DFT results

(OH + H)/Ge(100)-(2×1) (one pair per dimer, all OH on one side of the row), reacted HBr (split into Br (with no bond to the surface) and H (on O)), surface coverage 0.78 nm⁻² / r2SCAN on r2SCAN+rVV10 geometries (remark: other products may be lower) / shift of the vacuum level by the adsorbate (relative to the adsorbate-free surface) 0.26 eV
α-cristobalite SiO2 (101) with silanol number αOH = 4.9 nm⁻² (single silanols), intact adsorbed Zr(OEt)4, surface coverage 0.61 nm⁻² / r2SCAN on r2SCAN+rVV10 geometries / shift of the vacuum level by the adsorbate (relative to the adsorbate-free surface) -0.36 eV
hydroxylated α-Al2O3(0001), with 15.3 bridging OH per nm², intact adsorbed Ti(OEt)4, coverage 0.73 per nm² / r2SCAN on r2SCAN+rVV10 geometries / shift of the vacuum level by the adsorbate (relative to the adsorbate-free surface) -0.44 eV
HfO2(-111) (monoclinic, clean surface), reacted GeCl4 (split into Cl3Ge (on Hf and O) and Cl (on Hf)), surface coverage 0.76 nm⁻² / r2SCAN on r2SCAN+rVV10 geometries (remark: other products may be lower) / shift of the vacuum level by the adsorbate (relative to the adsorbate-free surface) -0.02 eV